Computed values

| compound | space group | system | method | remark | result |
|---|---|---|---|---|---|
| monoclinic B6N3AsP2 | Cm | (001)-plane biaxial strain: +3% | GFN1-xTB (tight binding) | - | volume per atom 9.5 Å³/atom |
| rhombohedral FeAl2B6 | R-3m | - | DFT-PBE | - | calculated energy gap 0.00 eV |
| fluorite-type CoSi2 | Fm-3m | (001)-plane biaxial strain: +0.8% | MACE-MPA-0 (machine-learned potential) | - | softest optical mode frequency at q = 0 (negative if unstable) 306.7 cm-1 |
| Mg2CdPb | Pmm2 | -3% biaxial strain in the (100) plane | MACE-MPA-0 (machine-learned potential) | - | volume per atom 24.1 Å³/atom |
| CoNiGe2 | P21 | - | MACE-MPA-0 (machine-learned potential) | - | formation energy from the elements -0.20 eV per atom |
| cubic Na3BiSe3 | P213 | at 1 gigapascals | DFT-PBE | - | lattice parameter a 8.900 Å; density ρ 4.852 g/cc; avg. NN distance r_NN 2.854 Å; minimum first-shell distance around Se 2.742 Å; maximum distance from Se to its first-shell neighbors 2.742 Å; volumetric strain -4.593 % |
| monoclinic ZrPtS4 | P2/m | -4.5% [010] uniaxial strain, lateral dimensions fixed | PBE+D3(BJ) | doubtful | orientationally averaged effective hole mass (harmonic average) 0.534 m_e |
| orthorhombic Ag12Sn3Sb | Pmm2 | -4.5% [100] uniaxial strain, lateral dimensions fixed | MACE-MPA-0 (machine-learned potential) | - | strain energy 12.43 meV per atom; applied uniaxial stress (σ > 0 for tension) -4.975 GPa |
| trigonal ordered GeS0.5Se1.5 | P3m1 | - | PBE+D3(BJ) | - | volume per atom 21.5 Å³/atom |
| hexagonal Ti6GaBSb | P-6 | -0.5% strain applied along the [0001] axis | DFT-PBE | - | volume per atom 16.0 Å³/atom |
| monoclinic BiGaTa2Se8 | P2 | - | DFT (LDA) | doubtful: it includes the strain energy of another functional's geometry | formation energy from the elements -0.51 eV per atom |
| tetragonal AgScV2O6 | P4/mmm | - | PET-OMat-S (machine-learned potential) | - | volume per atom 11.1 Å³/atom |